DFT results

CsKNaUCl<sub>6</sub> (F-43m, no. 216)
functional: PBEsol+SOC
largest atomic spin magnetic moment: 2.470 μB
magnitude of the largest atomic orbital magnetic moment: 4.368 μB

CsYMnBr<sub>6</sub> (P312, no. 149)
functional: r2SCAN+rVV10
largest atomic spin magnetic moment: 4.608 μB